FeCo2 in P-3m1, no. 164 by PET-OMat-S (machine-learned potential) -> heat of formation 0.04 eV atom⁻¹
MoCrC2 in P63/mmc, no. 194 by LAK (remark: doubtful: it includes the strain energy of another functional's geometry) -> heat of formation 0.27 eV atom⁻¹